Computed values

At the SevenNet-0 (machine-learned potential) level, rhombohedral ordered Cd0.75Hg0.25S (space group R3m, rhombohedral) (+3% biaxial strain in the (11-20) plane) shows a volume per atom of 27.2 A^3/atom.
According to r²SCAN, trigonal NiAg2 (space group P-3m1, trigonal) has a real refractive index (589 nm) of 2.463, a real refractive index (193 nm) of 1.144 and an extinction coefficient at 193 nm of 1.475.
According to HSE06+D3(BJ), C12F8N4S2 (space group C2/m) has a calculated E_gap of 1.05 eV.
According to PBEsol+DMFT, quadruple perovskite Sn4Cu3SrO12 has a maximum dynamically screened moment of a d shell in the paramagnetic state of 0.860 μ_B and a largest instantaneous d-shell magnetic moment of 0.942 μ_B.